{"formula": "ordered ZnSn₀.₅Ge₀.₅N₂", "sg": "Pmn2₁, No. 31", "case": "biaxial ε∥ = +1.5%, (010) plane", "xc": "DFT-HSE06", "calculated direct band gap [eV]": 1.890, "strain energy [meV per atom]": 5.604, "average in-plane stress (tensile positive) [GPa]": 4.906}
{"formula": "MgMnSe₂", "sg": "P-4m2, No. 115", "case": "biaxial ε∥ = +1%, (001) plane", "xc": "AM05", "net spin moment [μ_B/atom]": 1.25}